DFT results

At the TASK level, Si_Hf near the a-HfO2/a-In3GaZn2O8 interface (2.5 Å from interface 1 in a-HfO2, coordinated by 8 O) (remark: one site in one model; one charge is only metastable; the glass itself may hold the carrier; involves a charge at which the stack's own anions bond to each other; not converged with the cell's size; the same calculation in HSE06 missed its lab check) shows a +4/+3 trap level above the valence band edge of amorphous In3GaZn2O8 of -0.90 eV, a +4/+2 trap level above the valence band edge of amorphous In3GaZn2O8 of -0.66 eV, a +3/+2 trap level above the valence band edge of amorphous In3GaZn2O8 of -0.41 eV and a +2/0 trap level above the valence band edge of amorphous In3GaZn2O8 of -0.13 eV.
According to r2SCAN meta-GGA, Al_In near the a-Al2O3/a-In3GaZn2O8 interface (2.3 Å from interface 1 in a-In3GaZn2O8, coordinated by 5 O) (remark: one site in one model; a metastable level in HSE06; the glass itself may hold the carrier; the same calculation in HSE06 missed its lab check) has a +1/0 trap level above the valence band edge of amorphous In3GaZn2O8 of 0.14 eV.